DFT-HSE06 run on m-HfO2, (Nb(Hf)–La(Hf)) defect complex, most stable geometry for each charge state (remark: the supercell may bias an open shell's anisotropy; not checked against measurements) finished: lowest principal value of the elastic dipole (positive if it expands the crystal) (charge +1, Fermi level at the valence band top) = 7.2 eV, middle principal value of the elastic dipole (positive if it expands the crystal) (charge +1, Fermi level at the valence band top) = 17.1 eV, highest principal value of the elastic dipole (positive if it expands the crystal) (charge +1, Fermi level at the valence band top) = 22.7 eV
HSE06-D3(BJ)//r2SCAN+rVV10 run on a-SiO2 surface, OH coverage 4.1 nm⁻², reaction O-H* + O-Sb(NMe2)2* → (O)2Sb(NMe2)* + HNMe2 (later ligand exchange; following O-H* + Sb(NMe2)3 → O-Sb(NMe2)2* + HNMe2; the grafted Sb is bonded to one O of the surface), slab model with a 1.45 nm² lateral cell (remark: r2SCAN+rVV10 missed its lab check on barriers; may be largely strain; one patch of a glass that a learned potential made) finished: activation barrier = 0.22 eV, reverse barrier (from the adsorbed products) = 0.19 eV, overall barrier (largest rise from any state to a later one, desorption included) = 0.82 eV